compound & space group & system & theory & remark & result & experiment \\
\hline
Ca$_{2}$LiGe & F-43m & - & PET-OMAD-S (machine-learned potential) & without LO-TO splitting & highest Γ-point phonon frequency 277 1/cm & - \\
Bi2InSbTe6 & - & sheet & PBE & doubtful & ionisation energy 5.15 eV & - \\
PdNiAuAg & Cm & - & PBE & - & net magnetization 0.13 μB per atom & - \\
ZnSiO$_{3}$ & Ibam & - & PBEsol & - & unit-cell parameter a 9.353 Å; unit-cell parameter b 10.91 Å; c 5.488 Å; ρ 3.355 g/cm³; mean NN distance 1.689 Å; distance from silicon to the closest atom in its first coordination shell 1.626 Å & ZnSiO3 (amorphous): density 3.86 g/cm³ (glass) \\
CuPt-ordered In2PAs & R3m & +1% biaxial strain in the (0001) plane & MACE-MPA-0 (machine-learned potential) & - & total energy per atom referenced to zero strain 2.027 meV atom⁻¹; mean in-plane stress σ$_{∥}$ (positive = tensile) 1.143 GPa & - \\
WNbSe4 & P-6m2 & - & optB88-vdW & - & density of states N(E) averaged over approximately E$_{F}$ ± 0.2 eV 0.465 states/eV per atom & - \\
6H-SiC & - & relaxed from P63mc & SCAN & - & calculated E$_{gap}$ 2.39 eV & band gap 3.0 eV (6H, 298 K) \\
hcp Co & P63/mmc & - & PBEsol & - & lowest optical-branch frequency at the BZ center (negative for an imaginary mode) 161.6 1/cm & - \\